Simulation summary

r2SCAN meta-GGA predicts that Al3 As1 In2 P4 (R3m) (using the In₂Ga₃P₄As cell parameters) has a calculated smallest direct gap of 1.517 eV.

AM05 gives Ag3 Co1 La2 Si4 (C222) (remark: not the ground state; doubtful: it includes the strain energy of another functional's geometry) a formation energy of -0.5 eV per atom.

r2SCAN meta-GGA predicts that Ag2 Pb1 S2 Se2 Zr1 (C2) (remark: without LO-TO splitting) has a highest zone-center phonon of 340 cm⁻¹.

HSE06 hybrid DFT predicts that Ba1 O8 Ti1 V2 (P3̄m1) has a volume of 16 Å³ per atom.

DFT-LDA predicts that PbFCl-type LaSeF (P4/nmm) has a formation energy of -3.1 eV per atom.

r2SCAN meta-GGA predicts that Mg3Sc6HfTi2 (Cmmm) has a mean distance from Ti to its 12 nearest neighbours of 3.112 Å.

HSE06 hybrid DFT predicts that Al2 Cu2 S1 Se1 Te2 (C2) has a calculated smallest direct gap of 1.804 eV.

HSE06 hybrid DFT predicts that YAu2Al2 (I4/mmm) has a bulk modulus of 108 GPa.

GGA-PBEsol predicts that Y3GaO6 (R3) has a birefringence (extraordinary less ordinary index) of -0.062.

HSE06 hybrid DFT gives In1 Mg5 Pd1 (P4/mmm) a density of states within about 0.2 eV of the Fermi level of 0.293 states/eV per atom.

HSE06 hybrid DFT predicts that GeSe2 (I-42d) has a calculated band gap of 2.6 eV. Experiment gives GeSe2 (amorphous) an optical gap of 2.25 eV.

DFT-LDA predicts that α-Ge₃N₄ (ε_biax = +1.2% in the (112̄0) plane) (remark: doubtful: the cell isn't fully relaxed) has a volume of 12 Å³ per atom.

GGA-PBEsol predicts that wurtzite CdS (P63mc) (+1% uniaxial strain along [0001]) has an energy relative to the unstrained cell of 0.467 meV/atom and a uniaxial stress, positive in tension of 0.681 GPa.

GGA-PBEsol predicts that WHfSi2 (P21/m) has a bulk modulus of 193 GPa.

SevenNet-0 (machine-learned potential) gives Al2 Ge1 Mg1 N4 (I4̄2m) (ε_biax = -1.5% in the (100) plane) an energy relative to the unstrained cell of 3.634 meV/atom and a mean in-plane stress, positive in tension of -3.504 GPa.

rev-vdW-DF2 gives Au1 Ga1 Ta2 (Cmm2) a density of states within about 0.2 eV of the Fermi level of 0.502 states/eV per atom and a mean Fermi velocity of 4.271 10⁵ m/s.